DFT results

Compound	Space group	Method	Remark	Magnetic moment per atom [Bohr magnetons per atom]
NbMnFeAl	F-43m	r2SCAN meta-GGA	-	1.25
Li2CoSn5	I212121	r2SCAN meta-GGA	-	0.00
YP	F-43m	r²SCAN+rVV10	-	0.00
SnTeO4	C2/c	r²SCAN+rVV10	-	0.00
Ba3Nb2Tc2O12	Pn-3m	HSE06 hybrid DFT	-	0.00
MgNiPd2	P4/mmm	r2SCAN meta-GGA	-	0.00
LaSc3InN5	P3	r2SCAN meta-GGA	-	0.00
lithium aluminum diselenide (LiAlSe2)	I-42d	HSEsol	-	0.00
CoZn	C2221	r2SCAN meta-GGA	-	0.84
Mg2MnRuN4	P21/m	r2SCAN meta-GGA	-	0.00
LiTaNb2N4	Pbcn	r2SCAN meta-GGA	-	0.00
Gd3O4	Pmn21	r2SCAN meta-GGA	-	0.00
Cu2Ge2O5	P2/m	r2SCAN meta-GGA	-	0.00
HgNiSe2	P21/c	r²SCAN+rVV10	-	0.00
Cu2AlS3	Cc	r2SCAN meta-GGA	-	0.00
RuSb2O6	P42/mnm	r2SCAN meta-GGA	the magnetic order is undecided	0.02
MnAlO3	Pnma	r2SCAN meta-GGA	-	0.00
LaMg3N3	P-31m	r2SCAN meta-GGA	-	0.00
BiUO4	R-3m	HSE06 hybrid DFT	-	0.00
NbV2As3	P-6m2	r2SCAN meta-GGA	-	0.00
AgCuGa2Se4	I-4	r2SCAN meta-GGA	-	0.00
CaMo2O4	I-4m2	HSE06 hybrid DFT	-	0.00
Hf2TaC3	P63/mmc	r2SCAN meta-GGA	-	0.00
CaMnO2	C2/c	r²SCAN+U	-	0.00
Ti2MoAl	Fm-3m	r2SCAN meta-GGA	-	0.00
CaB2H8	C222	r2SCAN meta-GGA	-	0.00
TcClF3	I4mm	r²SCAN+rVV10	-	0.00
TiGeF6	P213	r2SCAN meta-GGA	-	0.00
MoCuSi2	Cm	r2SCAN meta-GGA	-	0.00
Ta2SbO7	P21	r²SCAN+rVV10	-	0.00
Al3RhO6	R3	r2SCAN meta-GGA	-	0.00
Cr3Ni3Pd	Cm	r2SCAN meta-GGA	-	0.00